Computed values

At the PET-OMat-S (machine-learned potential) level, cubic dizirconium carbide (001) (d_slab = 4.7 Å) shows a surface energy γ of 1.48 J/m2.

According to HSE03, the (100) surface of Sc5GeSe5 (space group C2/m) (5.7 Å film) (remark: doubtful: it includes the strain energy of another functional's geometry) has a surface energy γ of 1.36 J/m2.

At the PET-OMat-S (machine-learned potential) level, the (100) surface of SrTaIr2Al (space group I-4m2) (4.2 Å film) shows a surface energy γ of 1.35 J/m2.

At the PET-OMat-S (machine-learned potential) level, the (010) surface of Pt5NiGeSi2 (space group Amm2) (5.8 Å film) shows a surface energy γ of 1.49 J/m2.

At the r2SCAN level, the (001) surface of BaAg2GeS4 (space group I222) (15.9 Å film) shows a surface energy γ of 0.36 J/m2.

According to PBEsol, Li2O6RuSn (100) (space group Pnn2) (d_slab = 7.4 Å) has a surface energy γ of 0.62 J/m2.

According to r2SCAN, L12-ordered CrPt3 (311) (d_slab = 4.7 Å) (remark: doubtful: it includes the strain energy of another functional's geometry) has a surface energy γ of 2.16 J/m2.

According to optPBE-vdW, CuGaZn3 (010) (space group Cmcm) (d_slab = 23.0 Å) (remark: doubtful: it includes the strain energy of another functional's geometry) has a surface energy γ of 0.94 J/m2.

At the r2SCAN level, SnTe5 (100) (space group P2/m) (d_slab = 21.9 Å) shows a surface energy γ of 0.26 J/m2.

According to HSE06, CuSbSr (11-20) (space group P63/mmc) (d_slab = 6.7 Å) (remark: doubtful: it includes the strain energy of another functional's geometry) has a surface energy γ of 0.83 J/m2.

At the PBEsol level, BaBiIn3 (100) (space group I4mm) (d_slab = 9.8 Å) (remark: doubtful: the cells may differ in a second way, such as a distortion that only some of them made, so their differences needn't come from the stated change) shows a surface energy γ of 0.43 J/m2.

According to r2SCAN+rVV10, CaNiO3 (11-20) (space group R-3c) (d_slab = 8.0 Å) (remark: doubtful: it includes the strain energy of another functional's geometry) has a surface energy γ of 1.41 J/m2.

According to r2SCAN, the (110) surface of NbCo4Al5 (space group P4/mmm) (4.0 Å film) has a surface energy γ of 2.35 J/m2.

At the r2SCAN+SOC level, Ga2LaSi2 (10-11) (space group P-3m1) (d_slab = 13.0 Å) shows a surface energy γ of 0.99 J/m2.

According to r2SCAN+D3(BJ), CuSScSe (100) (space group C2/m) (d_slab = 12.4 Å) has a surface energy γ of 0.60 J/m2.

At the r2SCAN level, C4NbTa4 (001) (space group I4/m) (d_slab = 8.9 Å) shows a surface energy γ of 1.96 J/m2.

According to optPBE-vdW, the (10-10) surface of AuCrTe2 (space group R-3m) (6.8 Å film) (remark: doubtful: it includes the strain energy of another functional's geometry) has a surface energy γ of 0.59 J/m2.

According to HISS, TiZnZr4 (100) (space group Cmmm) (d_slab = 10.8 Å) (remark: doubtful: it includes the strain energy of another functional's geometry) has a surface energy γ of 1.63 J/m2.

At the r2SCAN level, the (110) surface of MgMnBi2S4Br2 (space group C2/m) (11.1 Å film) (remark: not the ground state) shows a surface energy γ of 0.38 J/m2.

According to r2SCAN+SOC, C5Hf3Zr2 (110) (space group I4/mmm) (d_slab = 9.3 Å) (remark: doubtful: it includes the strain energy of another functional's geometry) has a surface energy γ of 1.83 J/m2.

According to MACE-MPA-0 (machine-learned potential), In3Ir2 (0001) (space group P-3m1) (d_slab = 22.0 Å) has a surface energy γ of 0.98 J/m2.

According to r2SCAN, BiGaTe2 (10-10) (space group R-3m) (d_slab = 6.3 Å) has a surface energy γ of 0.42 J/m2.

According to SevenNet-0 (machine-learned potential), Ni2Pd5 (100) (space group I4/mmm) (d_slab = 4.0 Å) has a surface energy γ of 1.64 J/m2.

At the PET-OMAD-S (machine-learned potential) level, the (11-20) surface of Hf3ZrBi2P2 (space group P3m1) (7.6 Å film) shows a surface energy γ of 1.53 J/m2.

At the SevenNet-l3i5 (machine-learned potential) level, AlFeHfRh (110) (space group F-43m) (d_slab = 8.6 Å) shows a surface energy γ of 1.85 J/m2.

At the r2SCAN level, IrPt3 (100) (space group P4/nmm) (d_slab = 5.5 Å) (remark: doubtful: it includes the strain energy of another functional's geometry) shows a surface energy γ of 1.92 J/m2.

At the HISS level, the (110) surface of Ti3TaNb (space group C2/m) (12.8 Å film) (remark: doubtful: it includes the strain energy of another functional's geometry) shows a surface energy γ of 2.41 J/m2.

At the HSE06 level, HfMgZnZr (110) (space group P4mm) (d_slab = 10.9 Å) (remark: doubtful: it includes the strain energy of another functional's geometry) shows a surface energy γ of 1.52 J/m2.

According to HSE06, CdHg3S2Te2 (11-20) (space group R3m) (d_slab = 8.7 Å) (remark: doubtful: it includes the strain energy of another functional's geometry) has a surface energy γ of 0.09 J/m2.

At the r2SCAN level, Ag2MgS4Si (100) (space group I-42m) (d_slab = 5.5 Å) shows a surface energy γ of 0.37 J/m2.

At the vdW-DF3-opt2 level, AlAs3BGa (100) (space group Imm2) (d_slab = 7.5 Å) (remark: doubtful: it includes the strain energy of another functional's geometry) shows a surface energy γ of 0.82 J/m2.

At the r2SCAN level, Br5ClLa4 (010) (space group C2/m) (d_slab = 8.0 Å) shows a surface energy γ of 0.52 J/m2.